Simulation summary

With r2SCAN+rVV10, we obtain for TlInS in P21/m a n(Tl 6s) per atom summed over filled states of 1.7, a centroid of the occupied Tl 6s PDOS (EF = 0) of -5.92 eV, a n(Tl 6p) per atom summed over filled states of 1.2, a n(In 5s) per atom summed over filled states of 1.3, a centroid of the occupied In 5s PDOS (EF = 0) of -4.95 eV and a n(In 5p) per atom summed over filled states of 1.5.